Simulation summary

## (001)-oriented monoclinic HfO<sub>2</sub> after surface hydroxylation (7.6 × 10¹⁴ OH/cm² in bridging sites), N atom (in C11H24N3Zr; bonded to 2 C and Zr, and to Hf of the surface) of reacted ZrCp(NMe2)3 (turned into C11H24N3Zr (with H from the slab, on Hf and O)), adsorption density 0.95 nm⁻²
r2SCAN on r2SCAN+rVV10 geometries results
remark: other products may be lower
Bader atomic charge q(N) in the electronic ground state: -1.29 e
Bader charge of N with the core hole (hole charge included): -1.21 e
adsorbate's uptake of Bader electrons in response to core ionisation (overstates the charge transfer): 0.21

## h-BN in P63/mmc, C on B's site, at the measured lattice, charge -1
DFT (r2SCAN) results
q<sub>Bader</sub>(N) averaged over 3 atoms 1.5 Å from the defect center: -1.91 e
q<sub>Bader</sub>(B) averaged over 6 atoms 2.5 Å from the defect center: 2.20 e
q<sub>Bader</sub>(N) averaged over 3 atoms 2.9 Å from the defect center: -2.23 e
Bader charge of one N atom 3.1 Å from the defect center: -2.22 e
q<sub>Bader</sub>(B) averaged over 2 atoms 3.3 Å from the defect center: 2.22 e

## bare (0001) β-Si<sub>3</sub>N<sub>4</sub>, surface N atom (bonded to 2 Si, and to Mg of the adsorbate; 0.2 Å below the adsorbate-free surface's top heavy atom; one of 2 alike) beside adsorbed MgCp2 (with a ligand detached from its metal), adsorption density 0.67 nm⁻²
r2SCAN on r2SCAN+rVV10 geometries results
remark: the surface is metastable, as it has a lower form; partly dissociated, with a bond stretched by over 18%; at best metastable, as a reacted form is lower
Bader atomic charge q(N) in the electronic ground state: -2.22 e
Bader charge of N with the core hole (hole charge included): -1.68 e

## wurtzite GaN in P63mc, Li on Ga's site next to Si on Ga's site, charge -1
DFT (r2SCAN) results
Bader charge of one N atom 1.1 Å from the defect center: -1.93 e
Bader charge of one N atom 2.0 Å from the defect center: -1.85 e
q<sub>Bader</sub>(N) averaged over 2 atoms 2.6 Å from the defect center: -1.65 e
q<sub>Bader</sub>(Ga) averaged over 4 atoms 2.7 Å from the defect center: 1.61 e
q<sub>Bader</sub>(N) averaged over 2 atoms 3.0 Å from the defect center: -1.85 e
Bader charge of one N atom 3.4 Å from the defect center: -1.65 e